Calculated properties

Task: estimate the HSE06 result for a Ga_Cu center in Ca₂CuO₃ (Immm, #71) (substituted fraction x = 1/5) (remark: doubtful: it includes the strain energy of another functional's geometry).
Answer: substitutional energy -1.43 eV

Q: What does HSE06 give for a Sb_Ge center in BaAuGe (P2₁3, #198) (substituted fraction x = 1/8)?
A: The substitutional energy is -0.56 eV.

Task: estimate the PBEsol result for a Be_Pd center in cubic PdSe₂ (substituted fraction x = 1/16).
Answer: substitutional energy 0.22 eV

Q: What does r²SCAN+rVV10 give for a Cu_Co center (site 2 of 2) in CaCo₂P₂ (P3₂21, #154) (substituted fraction x = 1/12)?
A: The substitutional energy is 1.46 eV.

Task: estimate the LDA result for a Cd_Au center in Mg₂AuAg (Fm-3m, #225) (substituted fraction x = 1/16) (remark: doubtful: it includes the strain energy of another functional's geometry).
Answer: substitutional energy 1.15 eV

Task: estimate the r²SCAN+rVV10 result for a Cr_Fe center (next to 2 Co, 4 Fe, 2 Ni and 4 Pt) in Fe₆Co₃Pt₄Ni₃ (Cmmm, #65) (substituted fraction x = 1/12) (remark: doubtful: it includes the strain energy of another functional's geometry).
Answer: substitutional energy 0.75 eV

Task: estimate the PBEsol result for a Bi_Sn center in Mg₄HfSnO₈ (F-43m, #216) (substituted fraction x = 1/4).
Answer: substitutional energy 2.37 eV

Q: What does LDA give for a Sb_Sn center in SnGeSi₄ (I-4m2, #119) (substituted fraction x = 1/5) (remark: doubtful: it includes the strain energy of another functional's geometry)?
A: The substitutional energy is 0.48 eV.

Task: estimate the MACE-MPA-0 (machine-learned potential) result for a Sn_Sb center (next to 2 Se and 4 Te) in Ge₂Sb₂SeTe₄ (Cm, #8) (substituted fraction x = 1/8).
Answer: substitutional energy -0.43 eV

Q: What does PBEsol give for a Pb_Al center in Ti₅ZnAl₂ (C2/m, #12) (substituted fraction x = 1/8) (remark: doubtful: it relaxed to a cell whose proportions differ from the given one's by over 8%)?
A: The substitutional energy is 1.14 eV.

Task: estimate the PBEsol result for Na substituting for Ca in SrCaGaSi (Amm2) (1 in 7) (remark: doubtful: it relaxed to a cell whose proportions differ from the given one's by over 8%).
Answer: substitutional energy 1.07 eV

Task: estimate the PBEsol result for a Ga_Al center (next to 1 Ag, 6 Al and 5 Cu) in Ag₃Cu₂Al₅ (Cm, #8) (substituted fraction x = 1/15).
Answer: substitutional energy 0.11 eV

Task: estimate the SOGGA11 result for Zn substituting for Ag (site 2 of 2) in Mg4Ag3Ga (P4/mmm) (1 in 12) (remark: doubtful).
Answer: substitutional energy 0.43 eV

Q: What does r2SCAN give for a Ga_Sn center (site 1 of 2) in MgZnSn₂As₄ (I-4, #82) (substituted fraction x = 1/10)?
A: The substitutional energy is 0.16 eV.

Q: What does PBEsol give for an Au_Zn center (9-fold site) in Y₂PtZn₅ (P2₁/m, #11) (substituted fraction x = 1/20)?
A: The substitutional energy is -0.38 eV.

Task: estimate the r2SCAN result for a Mo_Bi center in BaBi₂O₆ (Fddd, #70) (substituted fraction x = 1/8).
Answer: substitutional energy -4.52 eV

Q: What does PBEsol give for H substituting for O (4-fold site) in bridgmanite (MgSiO3) (Pnma) (1 in 24)?
A: The substitutional energy is 6.88 eV.

Task: estimate the AM05 result for an I_S center (5-fold site) in SrCuInS₃ (Cmcm, #63) (substituted fraction x = 1/18) (remark: doubtful: it includes the strain energy of another functional's geometry).
Answer: substitutional energy 0.68 eV

Task: estimate the PBEsol result for a Co_Rh center in Ir₂RhGa₄ (I4/mmm, #139) (substituted fraction x = 1/4).
Answer: substitutional energy 0.84 eV

Task: estimate the SevenNet-l3i5 (machine-learned potential) result for an Al_Pt center (next to 5 Ag and 3 Pt) in Sr₂Pt₅Ag₅ (Pmmm, #47) (substituted fraction x = 1/10).
Answer: substitutional energy -0.82 eV

Q: What does PBEsol give for a N_C center in Ta₄NbC₄ (I4/m, #87) (substituted fraction x = 1/16)?
A: The substitutional energy is -0.97 eV.

Task: estimate the GAM result for a Ge_Ga center in Cu₂InGaSe₄ (I-42m, #121) (substituted fraction x = 1/4).
Answer: substitutional energy 1.24 eV

Task: estimate the PBEsol result for a Pt_Ni center in Fe₄NiAl₅ (P4/mmm, #123) (substituted fraction x = 1/4).
Answer: substitutional energy -0.63 eV

Task: estimate the SevenNet-0 (machine-learned potential) result for an Au_Pd center in Mg₅PdZn₂ (Fmmm, #69) (substituted fraction x = 1/8) (remark: doubtful).
Answer: substitutional energy -0.05 eV

Task: estimate the PBEsol result for Au substituting for Mg (4-fold site) in Mg2TiO4 (P4122) (1 in 8).
Answer: substitutional energy 7.29 eV

Q: What does HSE06 give for a Pb_V center in VPd₃ (Pm-3m, #221) (substituted fraction x = 1/8) (remark: not the ground state; doubtful: it includes the strain energy of another functional's geometry)?
A: The substitutional energy is -1.43 eV.

Q: What does r²SCAN+rVV10 give for a Cl_S center in Nb₂W₂STe₇ (P3m1, #156) (substituted fraction x = 1/4)?
A: The substitutional energy is 0.71 eV.

Q: What does HSE06 give for a Ge_Nb center in NbB₂ (P-3m1, #164) (substituted fraction x = 1/18)?
A: The substitutional energy is 5.60 eV.

Q: What does rev-vdW-DF2 give for a Cd_Hf center in AlB2-type HfB₂ (P6/mmm, #191) (substituted fraction x = 1/8) (remark: doubtful: it includes the strain energy of another functional's geometry)?
A: The substitutional energy is 6.42 eV.

Task: estimate the PBEsol result for a Cu_Mg center (site 3 of 4) in Mg₇NiO₈ (P4/mmm, #123) (substituted fraction x = 1/28) (remark: doubtful).
Answer: substitutional energy 4.58 eV

Task: estimate the r²SCAN+rVV10 result for Ag substituting for Cu in SrAu2Cu (R-3m) (1 in 8).
Answer: substitutional energy 0.01 eV

Q: What does HSE06 give for a Bi_Cd center in Ca₂CdAsSb (Cmc2₁, #36) (substituted fraction x = 1/6)?
A: The substitutional energy is 2.24 eV.